Formula, Symmetry, Case, Functional, Calculated energy gap [eV]
NaLuPo₂, "R-3m, No. 166", "+2.4% uniaxial strain along [11-20], other dimensions held", DD-PBE0, 1.73
ZrSn₂S₄Se₂, "P3m1, No. 156", "+3% uniaxial strain along [11-20], other dimensions held", DD-RSH-CAM, 1.53